formula & case & functional & remark & result \\
\hline
α-cristobalite SiO$_2$(101) surface with 4.9 single silanol groups per nm² & C atom (in a molecule with no bond to the surface; bonded to 3 H and C; one of 3 alike) of intact adsorbed (2,4-dimethylpentadienyl)(ethylcyclopentadienyl)ruthenium, adsorbed at an areal density of 0.61/nm² & r²SCAN on r²SCAN+rVV10 geometries & - & C Bader charge (ground state) 0.04 e; atoms-in-molecules (AIM) charge on C with the core vacancy present and its charge counted -1.10 e; Bader electron gain ΔN of the adsorbate in response to core ionization (overestimates the transferred charge) 0.05; CLS_max − CLS_min for C 1s over like atoms (initial state) 0.39 eV \\
Ru(0001), with a full layer of H in fcc hollows & C atom (in C11H24N3Zr, which has no bond to the surface; bonded to H, 2 C and Zr; one of 5 alike) of reacted ZrCp(NMe2)3 (turned into C11H24N3Zr (with H from the slab, with no bond to the surface)), coverage 0.99 per nm² & r²SCAN on r²SCAN+rVV10 geometries & other products may be lower & C Bader charge (ground state) -0.19 e; CLS_max − CLS_min for C 1s over like atoms (initial state) 0.32 eV \\